DFT results

## O interstitial near SiO2 on polar-face 4H-SiC, 0.7 Å into the amorphous SiO2 from interface 1, the Si face, (0001), of 4H-SiC against SiO2, bonded to 1 C + 1 Si at charge +2, bonded to 1 Si at charge -2
HSE06 results
remark: one site in one model; shallow levels aren't counted
thermodynamically stable charge state with EF at the 4H-SiC valence band maximum: 2 e
equilibrium defect charge with EF aligned to the bottom of the conduction band of 4H-SiC: 0.00 e